We ran PBEsol, with HSE06's band energies on ZnHfN2 [P3m1] (carriers: electrons) and found that its electron mobility from full matrix elements, along the best axis is 30 cm²/(V s), its electron mobility in the basal plane, where the crystal is tetragonal, trigonal or hexagonal is 30 cm²/(V s), its weighted electron mobility, the mobility times the density-of-states mass to the power 3/2 is 160 cm²/(V s), its momentum relaxation time of electrons is 12 fs, its size of the Seebeck coefficient with 10¹⁸ electrons per cm³, by that model is 620 μV/K and its electrons' density-of-states mass on HSE06's bands is 3.49 mₑ.